crystal	symmetry	system	theory	result
ordered CsCl0.5Br0.5	R-3m, #166	(10-10) face, 8.9 Å slab	DFT (PBE)	ionization potential (IP) 5.06 eV
Zr2CN	P4/mmm, #123	C(i)^{0} center, 32-atom host supercell	r2SCAN meta-GGA	displacement d_max of the most displaced host atom 0.312 Å
ordered Hf0.5Ti0.5S0.5Se1.5	P3m1, #156	Ti(i)^{0} center, vs. pure elements, 24 atoms/cell	PBE+D3(BJ)	defect formation enthalpy ΔHf -1.77 eV
ordered MoS1.5Se0.5	P-3m1, #164	I(Se) center, sublattice concentration 1/6	PBE+D3(BJ)	theoretical HOMO-LUMO energy gap ΔEHL 0.000 eV